DFT results

We ran ωB97M-V//ωB97X-D3(BJ) on the gas-phase ion-pair formation e⁻ + AlH(NMe2) → AlH⁺ + NMe2⁻ + e⁻ (remark: not checked against measurements) and found that its thermochemical reaction threshold ΔE(0 K) is 10.04 eV.

When gaseous Cu2C4H6O4 in the saturated vapor over solid Cu(OAc) (chain structure, space group P21/m, 4 formula units per primitive cell) is calculated with r²SCAN-D4//rev-vdW-DF2 (remark: the same calculation in rev-vdW-DF2 missed its lab check on differences between like compounds; melting and decomposition are ignored; this method overstates metal-organics' vapor pressures, on average over tenfold; a free molecule has an imaginary mode), the equilibrium mole fraction at the temperature corresponding to a vapor pressure of 1 mmHg is 1.

When an O atom (bonded to 2 Ga and 1 Zn; 2.94 Å from the defect) at an O vacancy (charge 0; the missing O was bonded to 2 Ga and 1 Zn; nearest metals Ga at 1.6 Å, Zn at 1.6 Å, Ga at 1.7 Å, Zn at 3.1 Å and In at 3.3 Å) in amorphous InGaZnO4 is calculated with DFT (r2SCAN) (remark: such values missed their lab check; a learned potential made the glass), the ¹⁷O quadrupole coupling C_Q (eQV_zz/h) is 5.29 MHz and the electric field gradient asymmetry parameter is 0.77.

We ran r²SCAN+rVV10 on a C atom (in C16H41N4Nb; bonded to 2 H, N and C; C-N 1.46 Å, C-C 1.53 Å; one of 5 alike) of reacted Nb(NtBu)(NEt2)3 (turned into C16H41N4Nb (with H2 from the slab, on O)) on α-cristobalite SiO2(101) slab with single (Q3) silanols at a coverage of 4.9 nm⁻² (coverage 0.61 × 10¹⁴ cm⁻²) (remark: other products may be lower) and found that its min. C-H bond distance is 1.09 Å, its longest C-H bond distance is 1.10 Å and its height h above the top non-H atom of the adsorbate-free slab is 5.0 Å.

When the dissociation step *CH3C(CH)O → *CH3CO + *CH on the (0001) facet of Ru is calculated with optB88-vdW//rev-vdW-DF2 (remark: the same calculation in rev-vdW-DF2 missed its lab check), the activation energy from the adsorbed reactant is 0.51 eV.

We ran RPBE-D3//r²SCAN+rVV10 on amorphous HfO2 with 6.7 F per nm², with adsorbed OH (non-dissociative adsorption, θ = 0.84 nm⁻²) (remark: not checked against measurements; one small patch, and a learned potential made the glass; the surface is metastable, as it has a lower form; a bond of the surface opens) and found that its adsorption energy E_ads (negative = exothermic) is -1.61 eV.

When the reaction Mo(PhEt)2 → C16H19Mo* + H* (by C-H scission; Mo(PhEt)2 = bis(ethylbenzene)molybdenum) at a full inhibitor layer of acetic acid (bound by AcOH → C2H3O* + O* + ½ H2; 3.9 per nm²), less one molecule per cell, on bare Mo(110) (1.54 nm² cell) is calculated with rev-vdW-DF2//r²SCAN+rVV10 (remark: not checked against measurements; an unconfirmed saddle; the inhibitors move aside, over an unknown barrier), the saddle-point energy relative to the isolated reactants is -0.98 eV and the inhibitor-induced shift in transition-state energy (inhibited minus uninhibited surface, each at its best site) is 2.11 eV.

When the formation of [RuF5(H2O)]⁻ from [RuF4(H2O)2] and F⁻ in water with release of H2O is calculated with ωB97M-V/SMD//B3LYP-D4 with 12 explicit outer waters (remark: this method missed its lab check; the method's mean absolute error on like measurements is 1.8 log units), the log10 K_assoc at T = 25 °C is 1.3 and the standard Gibbs energy of reaction (ΔrG°) at 25 °C is -7.7 kJ/mol.

When brittle cleavage parallel to the (100) crystallographic plane of magnesium oxide in Fm-3m, cubic (interlayer spacing 2.10 Å at the cut, mixed Mg/O termination on both faces) is calculated with DFT (r2SCAN) (remark: on a k-mesh that may miss the band edges), the calculated bandgap at a rigid opening displacement of 0.15 Å is 5.61 eV, the calculated bandgap at a rigid opening displacement of 0.3 Å is 5.46 eV, the calculated bandgap at a rigid opening displacement of 0.38 Å is 5.36 eV, the calculated bandgap at a rigid opening displacement of 0.45 Å is 5.27 eV, the calculated bandgap at a rigid opening displacement of 0.6 Å is 5.06 eV and the calculated bandgap at a rigid opening displacement of 0.8 Å is 4.76 eV.

We ran PBEsol + Boltzmann transport with a constant relaxation time on PdNb2S6 in C2/m, monoclinic (r2SCAN-relaxed structure, b < c < a) (remark: the same calculation in r2SCAN missed its lab check on Hall coefficients for a constant mean free path; without dispersion, so weakly bound layers or chains may lie too far apart; it has a gap, or nearly one, in some functional, so may be no metal; the mean Hall coefficient's sign depends on the scattering that is assumed; so anisotropic that a polycrystal's value can lie far from the mean; numerically unsure, as it hardly conducts in one direction) and found that its direction-averaged ordinary low-field Hall coefficient RH at 295 K (negative for electrons) is 12.7 ×10⁻¹⁰ m³/C.

When cyclo[CH2CH2CH2CHCH] adsorbed on Si-terminated PtSi(011) (axes b < a < c) is calculated with rev-vdW-DF2, the change in zero-point vibrational energy (ZPVE) upon adsorption is 0.05 eV, the Bader charge on the adsorbate (net) is -1.10 e, the work function change upon adsorption at one adsorbate per 1.58 nm² is -0.43 eV and the highest harmonic vibrational frequency of the adsorbate is 2992 1/cm.

We ran transition-state theory on rev-vdW-DF2//r²SCAN+rVV10 (no better than guessing on published processes) on the initial uptake of MoCl5 after the inhibitor pyridine (100 Pa; a full layer wherever it stays) on bare Mo(110) versus β-Si3N4(0001) with 6.0 OH and 6.0 NH per nm² (precursor at 10 Pa) (remark: this method missed its lab check on sticking probabilities; first steps on ideal surfaces, not a film's selectivity; the slab has a lower form; this approach missed its lab check on selectivity; uptake on Mo(110) may be too high; uptake on hydroxylated Si3N4 may be too high) and found that its lg of the uptake rate on Mo(110) relative to that on hydroxylated Si3N4, at 250 °C is 6.5.